| Formula | Space group | System | Functional | Remark | Result |
|---|---|---|---|---|---|
| the aqueous cleavage of the Si-O bond of Si(OH)F2-OSiH3 (a cluster model of SiO2) by F⁻ with NH4⁺ | - | 3 further explicit waters, etchant at 1 mol/L, its parts already together, associative path | B3LYP-D4/C-PCM | this method missed its lab check | increase in Gibbs energy at 25 °C across the pair of points setting the barrier in ωB97M-V 62.2 kJ mol⁻¹ |
| clean TiN(100) | - | tricarbonyl(cycloheptatriene)molybdenum adsorbed on a full inhibitor layer of acetic acid (bound by AcOH → C2H3O2* + ½ H2; 5.6 per nm²), less one molecule per cell,, A = 1.78 nm² per cell | r2SCAN+rVV10 | not checked against measurements | adsorption energy of the intact molecule, negative when bound -1.16 eV |
| polar orthorhombic (Pca21) Hf0.5Zr0.5O2 with Sn on 6.25% of the cation sites and uncompensated vacancies on 1.56% of the O sites | - | stress-free, one quasi-random Hf15Zr15Sn2O63 cell | PBEsol | not checked against measurements | one third of the trace of the static dielectric tensor at fixed strain 24.7; mean electronic dielectric constant 5.44; long-axis (a) static dielectric constant, strain-clamped 21.6; static dielectric constant along b at fixed strain 26.4; εcc(0) at fixed strain, c being the polar axis 26.1 |
| a-InGaZnO4 at a low density of 5.24 g/cm³ | - | Ga atom (bonded to 4 O; 3.68 Å from the defect) at an O vacancy holding one H (charge -1; as H on metal; the missing O was bonded to 2 In and 1 Zn; nearest metals In at 1.6 Å, In at 1.8 Å, Zn at 2.2 Å, Zn at 2.6 Å and In at 3.4 Å) | r2SCAN | not checked against measurements; a learned potential made the glass; metals trap two of the electrons, and in HSE06 such forms are almost never as stable as charge +1; without the cell's charged background, about 0.2 eV higher per unit of positive charge; with the core hole its sign may differ | initial-state ΔBE(Ga 1s) vs. the Ga mean in the defect-free film -0.24 eV; initial-state Ga 1s core-level binding energy shift relative to the same atom in the defect-free structure 0.00 eV |
| wurtzite AlN | P63mc | P on Al's site, charge -1, spin 1/2, about Cs symmetry, nucleus: N with 3 Al at 1.82 to 1.83 Å, 2.52 Å from the atom with the most spin | PBEsol on HSE06 geometries | this charge is never the stable one | isotropic part of the nitrogen-14 hyperfine tensor 44.5 MHz; dipolar hyperfine coupling T of ¹⁴N (A∥ = A_iso + 2T) 7.40 MHz; ¹⁴N NQCC 0.74 MHz; Voronoi spin population of the atom 0.167 electrons |
| otherwise H-covered Si(110) | - | band of the antisymmetric deformation of SiH3 bonded to Si (2 modes per cell) at the reacting site after the step Si2H6(g) → Si2H5* + H* (at two bonded surface atoms (bare Si and bare Si)), 1.3 nm² cell | r2SCAN+rVV10 | the product may have lower forms | harmonic wavenumber of the lowest mode in the band 938 cm^-1; ν̃_harm of the band's highest-wavenumber component 951 cm^-1; harmonic wavenumber ν̃ probed by a surface-normal electric field 938 cm^-1; harmonic frequency ω as probed by a surface-parallel IR field 947 cm^-1 |
| hafnium zirconate | Pc | interstitial hydrogen atom complexed with a hafnium vacancy defect, atomically ordered alloy, global-minimum geometry for each charge state q | HSE06 | not checked against measurements | ΔEf (q = -1, EF = E_VBM) at a hydrostatic volume change ΔV/V0 = -1.5% 90 meV; ΔEf (q = -1, EF = E_VBM) at a hydrostatic volume change ΔV/V0 = +1.5% -98 meV; strain-induced shift in formation energy under -2% in-plane biaxial strain on (001), q = -1, EF = E_VBM -79 meV; strain-induced shift in formation energy under +2% in-plane biaxial strain on (001), q = -1, EF = E_VBM -71 meV; change in defect formation energy at -1% strain under uniaxial stress along [100], charge state -1, Fermi level at the VBM -72 meV; change in defect formation energy at +1% strain under uniaxial stress along [100], charge state -1, Fermi level at the VBM 57 meV |
| alpha-gold monoselenide | C2/m | structure optimized with r2SCAN, axes chosen so that a > c > b | r2SCAN | without dispersion, so weakly bound layers or chains may lie too far apart | average Fermi velocity 4.59 ×10⁵ m/s |
| clean (0001) facet of Ru | - | (cyclopentadienyl)trimethoxohafnium adsorbed on a full inhibitor layer of aniline (bound by aniline → C6H6N* + ½ H2; 1.9 per nm²), less one molecule per cell,, A = 1.57 nm² per cell | r2SCAN+rVV10 | - | shortest distance from the molecule's Hf to the surface's Ru 3.12 Å; shortest distance from the molecule's O to the surface's Ru 2.15 Å; precursor Hf height above the top non-hydrogen atom of the undisturbed layer 0.6 Å; Bader net charge of the adsorbate -0.12 e |
| gaseous ScCl2(SH) | - | name: dichloro(sulfanyl)scandium | binary-encounter-Bethe (BEB) theory on Hartree-Fock orbitals with an ωB97M-V threshold | not checked against measurements; Hartree-Fock's electronic state may differ from DFT's | Maxwellian electron-impact ionization rate coefficient at Te = 2 eV 2.8e-16 m³/s; Maxwellian electron-impact ionization rate coefficient at Te = 3 eV 2.6e-15 m³/s; Maxwellian electron-impact ionization rate coefficient at Te = 5 eV 1.8e-14 m³/s; Maxwellian electron-impact ionization rate coefficient at Te = 10 eV 9.6e-14 m³/s |
| 4H-carborundum | - | interstitial boron atom, spin-polarized, total moment 1 μB at charge state +2 and 0 μB at charge state +1 | DD-r2SCAN + one-dimensional multiphonon theory with HSE06 coupling | other routes probably dominate; such values missed their lab check badly, and real capture can be far faster | σp (direct multiphonon, 300 K, q = +1) 5.1e-23 cm² |
| Zn-Hf co-doped wurtzite AlN with 16.7% Zn and 16.7% Hf on the cation sites | - | (0001) film, biaxial strain ε = +3%, one quasi-random cation arrangement in an Al32Zn8Hf8N48 cell | PBEsol | the same calculation in r2SCAN+rVV10 missed its lab check | electromechanical coupling coefficient k_t² 29.0 % |
| gaseous IF3⁺ | - | doublet, cation of: iodine trifluoride | ωB97X-D3(BJ) | - | minimum I–F distance between central atom and ligand 1.808 Å; longest center-to-ligand I–F distance 1.858 Å; smallest angle subtended at iodine by two bonded fluorine atoms 85 degrees; max. bond angle F-I-F 153 degrees |
| Pt at the coincidence interface of Mo(001) with TiN(001) | - | one solute atom per 0.79 nm², matched at 8:9 surface cells, rotated by 45°, TiN strained by -0.7% and -0.7% | r2SCAN | not checked against measurements; an idealized interface, with no sites tried inside the TiN | free-surface segregation energy of a substitutional solute in bulk molybdenum, segregated to the TiN fracture surface (negative if bound) 1.31 eV |
| Ca-Hf co-doped wurtzite AlN with 16.7% Ca and 16.7% Hf on the cation sites | - | (0001) layer biaxially strained by -1%, one quasi-random Al32Ca8Hf8N48 structure, one polar domain | PBEsol | the same calculation in r2SCAN+rVV10 missed its lab check | d33,f along the film normal 7.15 pm/V |
| amorphous Si3N4 with 4.3 NH2 and 4.3 NH per nm² | - | Si atom (bonded to 2 H and I, and to N of the surface) of intact adsorbed SiH2I2, coverage 0.86 per nm² | HSE06 ΔSCF on r2SCAN+rVV10 geometries | not checked against measurements; one small patch, and a learned potential made the glass; the surface is metastable, as it has a lower form; partly dissociated, with a bond stretched by over 18% | Si 2p3/2 binding energy shift with respect to Si bound to 2 H and 2 I atoms in gaseous SiH2I2 -2.80 eV |
| methylated amorphous SiO2 (a model of SiOCH), with 2.8 Si-CH3 and 1.4 OH per nm² | - | iodoethane adsorbed, 1.45 nm² cell | transition-state theory on ωB97M-V//r2SCAN+rVV10 | not checked against measurements; one patch of a glass that a learned potential made; the slab may have a lower form | activation energy for molecular desorption from the Arrhenius equation at 250 °C 0.47 eV; log10 of the molecular desorption rate constant in s⁻¹ at 150 °C 10.9; log10 of the molecular desorption rate constant in s⁻¹ at 250 °C 12.0; log10 of the molecular desorption rate constant in s⁻¹ at 350 °C 12.7 |
| N-Si2Ga dangling bond near the polar GaN/Si3N4 interfaces | - | interface 1, GaN (0001) (Ga face)/amorphous Si3N4, d = 1.1 Å into the Si3N4 | HSE06 | one site in one model | net spin moment of the cell at charge +1 0.00 μ_B; shortest bond length of the N atom, to N, charge state +1 1.524 Å; IAO atomic charge of N for the defect in charge state +1 -0.63 e |
| gaseous BMe2(NEtMe) | - | name: (ethylmethylamino)dimethylborane | ωB97X-D3(BJ) | - | center–ligand internuclear distance R(B–C) 1.594 Å; internuclear separation R(B–N) 1.408 Å; C–B–C valence angle 118 degrees; smallest C–B–N bond angle 120 degrees; largest ∠C–B–N 122 degrees |
| tantalum disilicide | P6222 | tungsten interstitial migration | r2SCAN | - | m_W at the TS 0.0 μ_B; saddle-point relaxation volume 24.6 Å^3; nearest tungsten-silicon distance at the transition state 2.30 Å; nearest tungsten-tantalum distance at the transition state 2.56 Å |
| gaseous PbH | - | name: lead monohydride | ωB97M-V//ωB97X-D3(BJ) | - | energy change of the cation on relaxation from the neutral geometry 0.00 eV; ΔE for anion relaxation from the neutral equilibrium structure -0.01 eV |
| insertion channel of the gas-phase SiH2 + SiH2Cl2 reaction leading to SiH3SiHCl2 | - | - | PBE0-D3(BJ)//ωB97X-D3(BJ) | - | ΔH of reaction at 298 K -246.9 kJ mol⁻¹ |
| B- and P-doped silica glass with B:P:Si = 3:2:14 (simulated as Si28B6P4O75) | - | reaction B-O + HF → B-F + H-O of one molecule with one B-O bond, one reaction site chosen for a low transition state: 1.37 Å bond, attacked B 3-fold coordinated by O, leaving O linked to 1 B and 1 Si at 127° from the bond | PBE0-D3(BJ) on r2SCAN+rVV10 geometries | barely checked against measurements; the glass is a bond-switching model; probably about 0.2 eV too low, to judge by coupled cluster on molecules | transition state energy ETS (referenced to the free gas and pristine glass) 0.65 eV; E_act with respect to the molecule's most favorable state next to the bond 1.02 eV |
| amorphous Al2O3 film on amorphous SiO2 | - | Al atom (bonded to 3 O at 1.77 to 1.78 Å and 1 Si at 2.39 Å; 1.6 Å from the defect's centre; 2.0 Å into the amorphous Al2O3 from the interface) at an O vacancy (charge 0; 0.6 Å into the amorphous Al2O3 from the interface) in a stack | HSE06 | one small model of the interface | ground-state IAO charge of Al 0.99 e |
| w-ZnSe with a 180° domain wall on (11-20) | - | armchair polarity-inversion boundary at -3% biaxial strain across the c axis | HSE06 on r2SCAN+rVV10 geometries | not checked against measurements; small changes of the gap are unreliable | calculated bandgap (of a single domain, on the supercell's k-mesh) 2.36 eV; calculated bandgap (with the walls, on the supercell's k-mesh) 2.44 eV; valence band maximum relative to that of a single domain -0.01 eV; conduction-band edge shift relative to a single domain 0.07 eV |
| hydrogenated amorphous silicon carbonitride (SiCN:H) with 21% H (modelled as Si46N32C26H28) | - | reaction Si-H + HF → Si-F + H2 of one molecule with one Si-H bond, at one 1.49 Å bond picked for a low transition state, with the attacked Si bonded to 1 H, 1 N and 2 C, and the leaving H to 1 Si, in the product | r2SCAN+rVV10 | the glass is a bond-switching model; other bonds change too | internuclear distance r between the attacked silicon and the fluorine of the attacking molecule 1.70 Å |
| gaseous SiH2(OH)⁺ | - | singlet, cation of: dihydrido(hydroxo)silicon | ωB97X-D3(BJ) | - | zero-point vibrational energy (ZPVE) 0.824 eV; lowest harmonic vibrational frequency 576 cm^-1; highest harmonic vibrational frequency 3836 cm^-1 |
| initially clean Ag(111) after adsorption of 4.6 I atoms per nm² | - | reaction I(g) → I(surface), surface area of 0.86 nm² per cell | RPBE//r2SCAN+rVV10 | r2SCAN+rVV10 missed its lab check | avg. reaction energy, zero to current coverage -1.98 eV |
| Hf(NH3)F4/HfN(100) with mixed Hf/N termination | - | - | rev-vdW-DF2 | the program warned about an electronic state | nearest-neighbour Hf_ads–N_surf distance 2.07 Å; shortest bond from adsorbate Hf to surface Hf 3.18 Å; nearest-neighbour F_ads–Hf_surf distance 2.28 Å; r(Hf–F) within the adsorbate 2.07 Å; r(Hf–N) within the adsorbate 2.40 Å; r(N–H) within the adsorbate 1.02 Å |
| fluorine-on-oxygen substitutional defect in amorphous indium-gallium-zinc oxide (In:Ga:Zn molar ratio of 1:1:2) | - | O site with d(O–Ga) = 1.82 Å and d(O–Zn) = 1.96, 1.97 Å in the defect-free cell | HSE06 | a learned potential made the glass; not checked against measurements; one site in one model | incorporation energy of ½F2 into the O vacancy (initial charge 0, final charge +1, Fermi energy at the CBM, negative if exothermic) -4.39 eV; incorporation energy of ½F2 into the O vacancy (initial charge +2, final charge +1, Fermi energy at the CBM, negative if exothermic) -4.65 eV |
| the gas-phase dissociative electron attachment e⁻ + MnOF → MnO⁻ + F | - | - | ωB97M-V//ωB97X-D3(BJ) | not checked against measurements; spin-contaminated | thermodynamic threshold energy at 0 K 3.45 eV |
| amorphous In-Ga-Zn oxide (In:Ga:Zn = 5:1:6) | - | O atom (bonded to 4 In; 2.27 Å from the defect) at an O vacancy holding one H (charge -1; as H on metal; the missing O was bonded to 4 In; nearest metals In at 1.7 Å, In at 2.2 Å, In at 2.3 Å, In at 2.6 Å and In at 3.7 Å) | r2SCAN | such values missed their lab check; a learned potential made the glass; it may ionize in a larger cell; metals trap two of the electrons, and in HSE06 such forms are almost never as stable as charge +1 | NQCC C_Q for ¹⁷O -2.00 MHz; quadrupole asymmetry parameter η 0.60 |